Relaxed structures from a DFT study of interstitial H at the (-111) twin boundary in monoclinic HfO2

They can include metastable forms and reference structures, such as a clean host or a free molecule. Learned potentials proposed many of the starting structures, and made any amorphous part.

A periodic cell (HHf120O240, charge -1), relaxed in r2SCAN:
361
Lattice="10.2331 -6.5272 0 9.9524 6.5272 0 3.0351 1.2752 31.4417" pbc="T T T"
O 1.649 0.705 0.017
O 8.376 0.707 0.03
O 15.103 0.719 0.033
O 6.508 3.818 0.242
O 10.013 -2.735 0.26
O 13.27 3.82 0.257
Hf 9.944 -4.941 0.519
O 6.276 -0.556 0.522
O 12.99 -0.557 0.456
Hf 6.437 1.599 0.508
Hf 13.172 1.602 0.52
O 9.504 5.959 0.451
Hf 15 -1.371 0.724
Hf 11.512 5.149 0.735
Hf 8.274 -1.373 0.761
Hf 11.789 -2.064 1.124
Hf 8.292 4.469 1.113
O 6.98 -2.938 1.225
O 13.693 -2.923 1.187
Hf 5.07 -2.045 1.205
Hf 3.256 1.56 1.226
Hf 9.993 1.552 1.244
Hf 16.717 1.551 1.246
O 10.224 3.599 1.222
O 3.488 -0.601 1.591
O 10.214 -0.61 1.558
O 16.933 -0.612 1.569
O 11.522 -4.098 1.813
O 14.735 2.449 1.837
O 8.031 2.47 1.772
O 8.728 -4.916 2.137
O 11.954 1.644 2.137
O 5.175 1.737 2.077
O 8.04 -0.983 2.82
O 14.728 -0.944 2.778
O 11.244 5.588 2.791
O 11.958 -1.77 3.162
O 5.231 -1.744 3.228
O 8.454 4.764 3.155
O 3.042 1.325 3.405
O 9.756 1.32 3.413
O 16.486 1.333 3.405
Hf 9.957 -0.89 3.695
Hf 3.233 -0.847 3.722
Hf 16.667 -0.844 3.696
O 9.81 -2.941 3.761
O 13.009 3.639 3.841
O 6.277 3.66 3.841
O 6.904 1.2 3.922
Hf 8.213 2.725 3.94
Hf 11.733 -3.828 3.969
Hf 14.967 2.731 3.998
Hf 8.486 -4.452 4.147
Hf 4.993 2.074 4.109
Hf 11.716 2.068 4.146
O 10.44 -5.356 4.316
O 13.656 1.182 4.292
Hf 13.473 -0.846 4.399
Hf 9.976 5.672 4.395
Hf 6.836 -0.762 4.522
O 6.968 -3.069 4.732
O 13.702 -3.043 4.703
O 10.204 3.488 4.703
O 11.485 0.04 4.908
O 18.21 0.039 4.905
O 4.789 0.084 4.94
O 8.755 -0.99 5.319
O 15.39 -0.735 5.288
O 11.9 5.79 5.299
H 7.288 0.581 5.907
O 8.006 3.115 5.947
O 11.522 -3.373 5.957
O 14.732 3.093 5.988
O 8.725 -4.203 6.334
O 5.238 2.34 6.316
O 11.933 2.337 6.338
O 13.22 -1.091 6.543
O 9.719 5.434 6.539
O 6.392 -1.251 6.669
Hf 13.465 -3.288 6.847
Hf 9.953 3.243 6.844
Hf 6.74 -3.304 6.878
O 9.752 1.21 6.948
O 3.057 1.211 6.991
O 16.5 1.176 6.983
Hf 5.024 0.313 7.107
Hf 11.692 0.307 7.106
Hf 18.443 0.31 7.103
Hf 8.394 -0.302 7.242
Hf 15.192 -0.35 7.298
Hf 1.752 -0.34 7.302
O 17.147 -1.252 7.427
O 3.686 -1.241 7.437
O 10.411 -1.225 7.449
Hf 10.219 -3.246 7.54
Hf 6.72 3.243 7.55
Hf 13.448 3.251 7.553
O 10.465 -5.468 7.857
O 13.673 1.047 7.862
O 6.913 1.081 7.982
O 8.244 -2.37 8.086
O 14.965 -2.367 8.073
O 11.453 4.172 8.075
O 12.165 -3.174 8.432
O 8.661 3.345 8.435
O 15.376 3.28 8.471
O 4.764 0.72 9.134
O 18.241 0.737 9.11
O 11.504 0.752 9.112
O 1.965 -0.055 9.503
O 8.69 -0.051 9.507
O 15.43 -0.057 9.498
O 9.99 -3.497 9.693
O 6.477 3.048 9.716
O 13.19 3.029 9.706
Hf 6.702 0.827 10.04
Hf 13.432 0.841 10
Hf 20.166 0.842 9.996
O 6.513 -1.202 10.099
O 13.247 -1.19 10.084
O 9.738 5.336 10.088
Hf 8.472 -2.076 10.236
Hf 15.198 -2.078 10.259
Hf 11.686 4.445 10.256
Hf 11.956 -2.721 10.418
Hf 8.445 3.806 10.425
Hf 15.176 3.799 10.429
O 13.9 -3.635 10.589
O 10.39 2.89 10.591
O 17.131 2.89 10.6
Hf 3.506 0.848 10.704
Hf 10.23 0.846 10.694
Hf 16.971 0.853 10.699
O 10.422 -1.338 10.987
O 17.152 -1.328 10.999
O 13.639 5.186 10.998
O 11.729 -4.763 11.232
O 8.223 1.767 11.244
O 14.954 1.757 11.236
O 5.429 0.93 11.645
O 12.175 0.924 11.618
O 18.908 0.929 11.617
O 8.224 -1.616 12.258
O 14.953 -1.624 12.262
O 11.444 4.901 12.263
O 12.17 -2.436 12.577
O 8.664 4.092 12.581
O 15.392 4.088 12.585
O 3.231 0.613 12.842
O 9.971 0.618 12.83
O 16.703 0.619 12.831
O 9.968 -3.585 13.174
Hf 10.186 -1.543 13.15
Hf 16.918 -1.543 13.157
O 6.463 2.942 13.184
O 13.192 2.94 13.174
Hf 13.411 4.982 13.157
Hf 11.891 -4.456 13.265
Hf 8.386 2.073 13.273
Hf 15.117 2.07 13.268
Hf 5.167 1.382 13.68
Hf 11.901 1.382 13.665
Hf 18.631 1.385 13.666
Hf 7.013 -1.582 13.876
Hf 13.737 -1.582 13.88
O 13.911 0.578 13.944
O 20.639 0.579 13.945
Hf 10.233 4.945 13.881
O 7.184 0.579 13.953
O 13.666 -3.792 14.145
O 10.163 2.735 14.144
O 16.893 2.734 14.144
O 5.076 -0.706 14.369
O 11.803 -0.705 14.367
O 18.532 -0.704 14.369
O 8.921 -1.333 14.727
O 15.647 -1.326 14.729
O 12.141 5.195 14.73
O 5.324 2.236 15.54
O 12.055 2.227 15.532
O 18.784 2.228 15.533
O 11.586 -3.286 15.766
O 8.082 3.239 15.763
O 14.81 3.239 15.762
O 6.957 -1.938 16.075
O 13.684 -1.937 16.075
O 10.18 4.589 16.077
O 3.532 0.361 16.202
O 10.259 0.359 16.202
O 16.989 0.36 16.206
Hf 13.611 -4.091 16.358
Hf 10.109 2.433 16.354
Hf 16.837 2.434 16.353
Hf 5.003 -1.133 16.519
Hf 11.729 -1.132 16.518
Hf 18.459 -1.132 16.52
Hf 8.429 -0.542 16.726
Hf 15.158 -0.542 16.727
Hf 11.654 5.985 16.727
O 6.438 0.321 16.933
O 13.168 0.32 16.932
O 19.897 0.32 16.933
Hf 10.149 -4.139 17.015
Hf 6.645 2.389 17.017
Hf 13.373 2.388 17.013
O 9.87 -1.952 17.318
O 16.6 -1.953 17.318
O 13.096 4.575 17.317
O 12.064 -5.03 17.558
O 8.561 1.498 17.557
O 15.288 1.498 17.556
O 4.609 2.536 17.957
O 11.339 2.534 17.953
O 18.068 2.534 17.953
O 12.074 -1.7 18.496
O 8.569 4.827 18.498
O 15.298 4.827 18.497
O 8.142 -0.848 18.874
O 14.871 -0.848 18.875
O 11.366 5.679 18.875
O 10.34 -3.931 19.177
O 6.836 2.597 19.178
O 13.564 2.597 19.177
Hf 10.116 -1.743 19.447
Hf 16.845 -1.742 19.448
Hf 13.34 4.784 19.447
O 3.594 0.305 19.508
O 10.323 0.305 19.507
O 17.051 0.305 19.507
Hf 11.857 -5.345 19.692
Hf 8.352 1.182 19.692
Hf 15.08 1.183 19.691
Hf 4.862 1.864 19.887
Hf 11.591 1.865 19.886
Hf 18.319 1.865 19.886
O 13.134 -3.797 20.094
Hf 6.621 -1.759 20.102
Hf 13.349 -1.76 20.102
O 9.63 2.73 20.091
O 16.359 2.73 20.091
Hf 9.845 4.768 20.103
O 6.384 0.424 20.422
O 13.113 0.424 20.422
O 19.841 0.424 20.423
O 8.602 -2.642 20.655
O 15.33 -2.642 20.656
O 11.826 3.885 20.657
O 11.412 -1.815 21.014
O 18.141 -1.815 21.015
O 14.636 4.712 21.015
O 8.572 0.7 21.679
O 15.3 0.701 21.679
O 11.796 7.226 21.679
O 4.642 1.561 22.056
O 11.37 1.562 22.055
O 18.098 1.562 22.055
O 6.861 -1.543 22.267
O 13.589 -1.543 22.267
O 10.085 4.984 22.268
Hf 6.627 0.645 22.572
Hf 13.355 0.645 22.572
Hf 20.084 0.645 22.572
O 10.325 -3.84 22.652
O 6.821 2.687 22.652
O 13.549 2.687 22.653
Hf 8.369 -2.948 22.836
Hf 15.098 -2.947 22.835
Hf 11.594 3.579 22.838
Hf 11.623 -2.296 23.002
Hf 8.118 4.231 23.003
Hf 14.846 4.231 23.003
O 9.667 -1.404 23.183
O 16.395 -1.403 23.182
O 12.891 5.123 23.183
Hf 3.133 0.637 23.268
Hf 9.861 0.638 23.267
Hf 16.589 0.638 23.267
O 13.131 -3.701 23.568
O 9.627 2.826 23.57
O 16.354 2.826 23.569
O 5.118 -0.278 23.782
O 11.846 -0.278 23.781
O 18.574 -0.277 23.78
O 7.917 0.582 24.157
O 14.644 0.582 24.157
O 21.374 0.582 24.158
O 15.308 -3.428 24.82
O 11.804 3.101 24.824
O 18.531 3.099 24.82
O 11.39 -2.601 25.179
O 7.885 3.928 25.179
O 14.613 3.927 25.181
O 3.376 0.857 25.414
O 10.103 0.859 25.415
O 16.83 0.86 25.414
Hf 13.371 -3.485 25.734
O 6.858 -1.447 25.746
O 13.584 -1.447 25.747
Hf 9.868 3.044 25.737
Hf 16.594 3.042 25.736
O 10.081 5.08 25.746
Hf 11.626 -0.582 25.954
Hf 18.353 -0.58 25.953
Hf 14.851 5.945 25.957
Hf 8.136 0.101 26.147
Hf 14.861 0.102 26.149
Hf 11.361 6.627 26.149
O 6.166 0.98 26.327
O 12.891 0.98 26.328
O 19.623 0.978 26.326
Hf 9.877 -3.503 26.389
Hf 6.37 3.028 26.389
Hf 13.099 3.028 26.396
O 9.653 -1.313 26.659
O 16.377 -1.311 26.657
O 12.878 5.214 26.665
O 11.852 -4.398 26.958
O 8.345 2.135 26.958
O 15.071 2.134 26.964
O 14.645 -3.546 27.336
O 11.141 2.981 27.344
O 17.872 2.977 27.335
O 11.875 -1.244 27.889
O 18.602 -1.246 27.882
O 15.105 5.275 27.887
O 7.933 -0.208 28.28
O 14.65 -0.214 28.28
O 11.151 6.312 28.281
O 10.129 -3.293 28.511
O 6.612 3.244 28.515
O 13.342 3.239 28.524
Hf 9.849 -1.103 28.825
Hf 16.565 -1.101 28.822
Hf 13.072 5.424 28.831
O 3.318 0.963 28.904
O 10.042 0.969 28.92
O 16.769 0.968 28.907
Hf 8.052 1.83 29.105
Hf 14.786 1.829 29.116
Hf 21.513 1.827 29.111
Hf 4.754 2.416 29.316
Hf 11.486 2.417 29.328
Hf 18.214 2.423 29.316
Hf 13.101 -1.147 29.494
Hf 9.6 5.383 29.484
Hf 16.342 5.378 29.486
O 6.219 0.925 29.61
O 12.956 0.927 29.636
O 19.682 0.928 29.633
O 13.031 -3.305 29.761
O 9.531 3.229 29.766
O 16.255 3.224 29.769
O 8.407 -1.985 30.03
O 15.129 -1.952 30.075
O 11.633 4.581 30.086
O 11.155 -0.936 30.318
O 17.884 -0.941 30.3
O 14.395 5.579 30.311
O 7.564 2.587 31.09
O 14.295 2.621 31.113
O 21.022 2.61 31.111

A periodic cell (HHf120O240, charge -1), relaxed in r2SCAN:
361
Lattice="10.2331 -6.5272 0 9.9524 6.5272 0 3.0351 1.2752 31.4417" pbc="T T T"
O 1.647 0.706 0.031
O 8.376 0.704 0.031
O 15.105 0.705 0.033
O 10.015 -2.734 0.256
O 6.512 3.792 0.257
O 13.242 3.792 0.256
O 9.491 5.949 0.447
Hf 9.943 -4.945 0.524
O 6.269 -0.579 0.455
O 12.997 -0.578 0.456
Hf 6.442 1.582 0.519
Hf 13.171 1.582 0.52
Hf 8.277 -1.385 0.734
Hf 15.007 -1.382 0.736
Hf 11.508 5.145 0.72
Hf 5.065 -2.071 1.135
Hf 11.792 -2.07 1.132
Hf 8.29 4.454 1.127
O 6.988 -2.942 1.226
O 13.716 -2.94 1.226
Hf 3.264 1.545 1.243
Hf 9.991 1.543 1.243
Hf 16.722 1.543 1.25
O 10.212 3.585 1.216
O 3.492 -0.613 1.558
O 10.206 -0.619 1.569
O 16.937 -0.618 1.57
O 11.516 -4.087 1.815
O 8.012 2.436 1.819
O 14.738 2.436 1.823
O 8.732 -4.912 2.142
O 5.232 1.626 2.137
O 11.956 1.624 2.138
O 8 -0.929 2.783
O 14.734 -0.924 2.782
O 11.246 5.598 2.755
O 5.227 -1.764 3.168
O 11.955 -1.757 3.164
O 8.452 4.76 3.156
O 3.036 1.342 3.402
O 9.756 1.328 3.401
O 16.486 1.338 3.413
Hf 9.938 -0.853 3.701
Hf 3.217 -0.848 3.696
Hf 16.678 -0.846 3.706
O 9.777 -2.89 3.8
O 6.285 3.638 3.81
O 13.009 3.635 3.811
Hf 11.733 -3.799 3.971
Hf 8.23 2.721 3.976
Hf 14.953 2.722 3.982
Hf 4.99 2.083 4.144
Hf 11.71 2.078 4.141
Hf 8.484 -4.452 4.164
O 10.443 -5.325 4.302
O 6.937 1.192 4.313
O 13.662 1.19 4.316
Hf 6.743 -0.842 4.404
Hf 13.476 -0.841 4.4
Hf 9.973 5.7 4.36
O 6.966 -3.03 4.707
O 13.718 -3.029 4.694
O 10.198 3.48 4.684
O 4.758 0.055 4.897
O 11.479 0.057 4.902
O 18.218 0.051 4.893
O 15.405 -0.752 5.288
O 8.667 -0.738 5.29
O 11.911 5.807 5.266
O 11.533 -3.279 5.929
O 8.015 3.182 5.965
O 14.743 3.174 5.968
O 8.712 -4.157 6.314
O 5.222 2.355 6.325
O 11.943 2.367 6.327
O 9.762 5.446 6.418
O 6.491 -1.059 6.543
O 13.235 -1.047 6.538
Hf 13.461 -3.251 6.847
Hf 6.737 -3.281 6.86
Hf 9.955 3.284 6.851
O 3.037 1.241 6.963
O 16.497 1.226 6.951
O 9.762 1.252 6.973
Hf 4.971 0.34 7.098
Hf 11.716 0.35 7.102
Hf 18.514 0.302 7.158
Hf 1.699 -0.313 7.293
Hf 8.465 -0.309 7.297
Hf 15.216 -0.306 7.294
O 3.666 -1.211 7.409
O 10.408 -1.175 7.417
Hf 10.216 -3.223 7.522
O 17.157 -1.21 7.452
Hf 6.723 3.285 7.556
Hf 13.443 3.288 7.553
O 10.564 -5.276 7.731
O 6.956 1.093 7.861
O 13.688 1.091 7.857
O 8.231 -2.324 8.066
O 14.976 -2.336 8.062
O 11.437 4.187 8.084
O 12.176 -3.093 8.412
O 15.386 3.373 8.443
O 8.669 3.413 8.453
H 9.387 5.947 8.493
O 4.775 0.737 9.101
O 11.518 0.735 9.112
O 18.153 0.99 9.081
O 1.934 -0.084 9.46
O 8.698 -0.038 9.495
O 15.424 -0.04 9.492
O 9.988 -3.458 9.668
O 6.471 3.039 9.697
O 13.206 3.043 9.697
Hf 20.072 0.762 9.878
Hf 13.435 0.846 10.001
Hf 6.7 0.856 10.005
O 6.516 -1.171 10.084
O 13.253 -1.182 10.108
Hf 8.47 -2.074 10.253
Hf 15.192 -2.068 10.254
Hf 11.682 4.453 10.291
Hf 11.941 -2.731 10.402
Hf 15.175 3.828 10.431
Hf 8.462 3.803 10.46
O 9.772 5.327 10.478
O 13.899 -3.639 10.559
O 10.398 2.868 10.559
O 17.098 2.941 10.639
Hf 3.49 0.848 10.678
Hf 10.241 0.844 10.705
Hf 16.952 0.89 10.705
O 10.422 -1.333 10.995
O 17.153 -1.32 10.987
O 13.633 5.202 10.995
O 11.725 -4.783 11.172
O 8.222 1.763 11.245
O 14.951 1.77 11.238
O 5.431 0.939 11.609
O 12.18 0.944 11.622
O 18.868 0.983 11.58
O 8.228 -1.611 12.263
O 14.954 -1.644 12.263
O 11.5 4.791 12.324
O 12.173 -2.449 12.564
O 8.644 4.057 12.629
O 15.386 4.098 12.588
O 3.235 0.601 12.809
O 9.976 0.612 12.832
O 16.694 0.61 12.842
Hf 11.886 -4.482 13.195
O 9.976 -3.589 13.175
Hf 10.192 -1.55 13.154
Hf 16.915 -1.552 13.156
O 6.451 2.929 13.178
O 13.216 2.924 13.213
Hf 13.419 4.968 13.174
Hf 8.383 2.058 13.287
Hf 15.119 2.064 13.277
Hf 18.634 1.373 13.64
Hf 5.163 1.378 13.665
Hf 11.909 1.371 13.676
Hf 7.012 -1.586 13.881
Hf 13.736 -1.602 13.88
O 7.171 0.568 13.949
O 13.918 0.557 13.944
O 20.632 0.556 13.878
Hf 10.238 4.928 13.892
O 13.638 -3.82 14.143
O 16.895 2.735 14.14
O 10.168 2.71 14.159
O 5.074 -0.705 14.383
O 11.806 -0.718 14.367
O 18.532 -0.707 14.37
O 8.921 -1.334 14.731
O 15.649 -1.345 14.729
O 12.146 5.215 14.752
O 5.316 2.224 15.531
O 12.06 2.217 15.542
O 18.788 2.212 15.524
O 11.584 -3.266 15.812
O 8.078 3.222 15.756
O 14.815 3.227 15.767
O 6.96 -1.947 16.08
O 13.689 -1.948 16.073
O 10.179 4.574 16.075
O 10.262 0.347 16.209
O 16.987 0.348 16.206
O 3.539 0.35 16.232
Hf 16.843 2.422 16.348
Hf 13.602 -4.103 16.355
Hf 10.111 2.42 16.358
Hf 5.004 -1.141 16.526
Hf 11.729 -1.148 16.526
Hf 18.458 -1.141 16.514
Hf 8.43 -0.552 16.731
Hf 15.158 -0.553 16.726
Hf 11.658 5.973 16.737
O 6.44 0.313 16.938
O 13.175 0.308 16.935
O 19.901 0.307 16.922
Hf 10.142 -4.148 17.016
Hf 6.638 2.379 17.011
Hf 13.379 2.376 17.02
O 9.862 -1.958 17.331
O 16.601 -1.963 17.318
O 13.098 4.559 17.327
O 12.058 -5.043 17.562
O 8.56 1.49 17.56
O 15.293 1.489 17.562
O 4.605 2.528 17.955
O 11.341 2.522 17.96
O 18.068 2.52 17.953
O 12.072 -1.701 18.506
O 8.57 4.822 18.498
O 15.298 4.822 18.506
O 8.139 -0.854 18.884
O 14.872 -0.858 18.878
O 11.366 5.668 18.884
O 10.338 -3.939 19.183
O 6.832 2.588 19.177
O 13.566 2.587 19.185
Hf 16.844 -1.752 19.446
Hf 10.114 -1.749 19.453
O 3.592 0.296 19.514
O 10.32 0.297 19.516
O 17.052 0.295 19.514
Hf 13.34 4.774 19.453
Hf 11.855 -5.353 19.694
Hf 8.349 1.176 19.693
Hf 15.082 1.173 19.693
Hf 4.859 1.858 19.885
Hf 11.59 1.856 19.889
Hf 18.318 1.857 19.888
O 13.133 -3.805 20.096
Hf 6.62 -1.766 20.108
Hf 13.349 -1.767 20.106
O 9.629 2.722 20.096
O 16.36 2.722 20.095
Hf 9.842 4.758 20.105
O 6.382 0.419 20.428
O 13.113 0.415 20.428
O 19.84 0.416 20.427
O 8.601 -2.65 20.663
O 15.33 -2.651 20.661
O 11.825 3.874 20.663
O 11.412 -1.823 21.022
O 7.906 4.702 21.018
O 14.636 4.704 21.022
O 8.569 0.693 21.684
O 15.299 0.694 21.684
O 11.793 7.22 21.685
O 4.639 1.554 22.06
O 11.369 1.553 22.062
O 18.098 1.553 22.061
O 6.86 -1.55 22.274
O 13.589 -1.551 22.273
O 10.083 4.976 22.271
Hf 6.625 0.638 22.574
Hf 13.354 0.637 22.575
Hf 20.082 0.637 22.575
O 10.324 -3.848 22.659
O 6.82 2.68 22.658
O 13.548 2.679 22.66
Hf 8.368 -2.956 22.84
Hf 15.097 -2.956 22.838
Hf 11.592 3.572 22.839
Hf 11.622 -2.304 23.006
Hf 8.117 4.223 23.004
Hf 14.846 4.223 23.007
O 9.666 -1.412 23.19
O 16.395 -1.412 23.188
O 12.889 5.115 23.19
Hf 3.131 0.63 23.27
Hf 9.859 0.63 23.269
Hf 16.588 0.63 23.27
O 13.13 -3.709 23.575
O 9.626 2.819 23.574
O 16.355 2.818 23.575
O 5.116 -0.286 23.786
O 11.846 -0.287 23.787
O 18.574 -0.286 23.787
O 7.915 0.577 24.163
O 14.644 0.575 24.163
O 21.371 0.576 24.163
O 15.307 -3.436 24.827
O 11.802 3.091 24.827
O 18.531 3.09 24.828
O 11.389 -2.61 25.187
O 7.884 3.917 25.185
O 14.613 3.917 25.186
O 3.373 0.851 25.419
O 10.102 0.851 25.419
O 16.831 0.851 25.42
Hf 13.37 -3.492 25.739
O 6.857 -1.454 25.748
Hf 9.865 3.035 25.739
Hf 16.594 3.035 25.74
O 13.585 -1.455 25.75
O 10.08 5.072 25.75
Hf 11.625 -0.59 25.956
Hf 18.353 -0.59 25.956
Hf 14.849 5.938 25.955
Hf 8.135 0.093 26.149
Hf 11.358 6.62 26.15
Hf 14.863 0.093 26.15
O 6.164 0.971 26.334
O 12.892 0.971 26.335
O 19.621 0.971 26.335
Hf 9.875 -3.509 26.395
Hf 6.37 3.019 26.394
Hf 13.099 3.018 26.394
O 9.651 -1.321 26.665
O 16.38 -1.321 26.665
O 12.875 5.206 26.664
O 11.849 -4.404 26.968
O 8.344 2.124 26.967
O 15.073 2.123 26.967
O 14.645 -3.552 27.345
O 11.141 2.975 27.344
O 17.869 2.976 27.346
O 11.876 -1.258 27.889
O 18.604 -1.258 27.889
O 15.102 5.267 27.885
O 7.927 -0.222 28.284
O 14.655 -0.223 28.286
O 11.15 6.305 28.285
O 10.121 -3.3 28.524
O 6.614 3.228 28.524
O 13.343 3.228 28.524
Hf 9.842 -1.113 28.827
Hf 16.571 -1.112 28.829
Hf 13.065 5.413 28.825
O 3.32 0.954 28.909
O 10.046 0.955 28.909
O 16.775 0.955 28.91
Hf 8.056 1.818 29.115
Hf 14.785 1.817 29.114
Hf 21.515 1.818 29.116
Hf 4.755 2.408 29.323
Hf 11.484 2.407 29.322
Hf 18.214 2.408 29.324
Hf 13.106 -1.158 29.488
Hf 9.601 5.369 29.488
Hf 16.332 5.367 29.484
O 6.226 0.914 29.64
O 12.954 0.916 29.636
O 19.685 0.916 29.64
O 13.035 -3.314 29.766
O 9.531 3.214 29.765
O 16.259 3.213 29.767
O 8.406 -1.966 30.076
O 15.134 -1.963 30.08
O 11.629 4.564 30.079
O 11.159 -0.953 30.309
O 17.889 -0.952 30.31
O 14.386 5.566 30.302
O 7.569 2.608 31.112
O 14.297 2.602 31.113
O 21.023 2.608 31.115
